Calculated properties

According to r²SCAN+SOC, orthorhombic SrUO4 has a valence-band spin splitting of 0.00 meV, a valence-band linear Rashba/Dresselhaus spin-splitting coefficient of 0.00 eV Å, a CB spin splitting of 0.00 meV and a conduction-band spin-splitting constant α of 0.00 eV Å. According to r²SCAN, Li2ScTiS4 (space group P2/m) has an atomic volume of 17.1 A^3/atom. According to r²SCAN, orthorhombic AgPdPtO4 (space group Imma) has an electron occupation of the 2p subshell per oxygen atom of 4.9 and an occupied O 2p band centre relative to the VBM of -4.48 eV. At the r²SCAN level, orthorhombic La3Rh2Cu2Ge4 (space group Immm) shows a free-carrier plasma frequency of 3.21 eV, a Fermi-surface rms average of vF of 3.88 ×10⁵ m/s, a ρλ of 19.5 ×10⁻¹⁶ Ω m², a minimum plasma frequency of 3.07 eV, a max. plasma freq. of 3.30 eV and an electrical resistivity times electron mean free path (ρ·λ) for transport along the best axis of 17.9 ×10⁻¹⁶ Ω m². According to r²SCAN, tetragonal La5Ir2In (space group I4/mcm) has a density of states at the Fermi energy of 0.94 per eV per atom. At the r²SCAN level, T′-phase La2CuO4 shows a magnitude of the Cu quadrupole coupling constant of 20.7 MHz and a max. NQR freq. (Cu) of 10.4 MHz. According to r²SCAN, monoclinic Nb3Mn8Al (space group Cm) has a niobium 4d density of states at the Fermi energy per eV per niobium atom of 0.88, a manganese 3d density of states at the Fermi energy per eV per manganese atom of 0.57 and an aluminum 3p density of states at the Fermi energy per eV per aluminum atom of 0.17. At the r²SCAN+U level, trigonal PbMgNiF6 (space group P-31c) shows a mean atoms-in-molecules (AIM) charge on Pb of 1.66 e, a mean atoms-in-molecules (AIM) charge on Mg of 1.79 e, a mean atoms-in-molecules (AIM) charge on Ni of 1.48 e and a mean atoms-in-molecules (AIM) charge on F of -0.82 e.